First-principles data

1. wurtzite ZnO (P63mc), Al on Zn's site next to N on O's site: HSE06 hybrid DFT pairing energy (isolated defects minus complex) for Fermi energy at mid-gap 0.57 eV, pairing energy (isolated defects minus complex) for Fermi energy at the conduction band edge 0.70 eV, pairing energy (isolated defects minus complex) for neutral pair from neutral constituents 1.84 eV
2. zinc-blende GaAs, (Si_As–Si_Ga) defect complex: HSE06 hybrid DFT pairing energy (isolated defects minus complex) for (Si_As–Si_Ga)^0 from Si_As^- + Si_Ga^+ 0.61 eV
3. InGaZnO4 (P2/m), Si on Ga's site next to interstitial H, an ordered alloy: PBE0 pairing energy (isolated defects minus complex) for (Si_Ga–H_i)^2+ from Si_Ga^+ + H_i^+ -0.14 eV
4. alpha-quartz SiO2, (Hf_Si–Na_i) defect complex: r2SCAN meta-GGA (remark: the host may rearrange around Hf_Si–Na_i(-1); the host may rearrange around Na_i(-1)) pairing energy (isolated defects minus complex) for (Hf_Si–Na_i)^- from Hf_Si^0 + Na_i^- 1.09 eV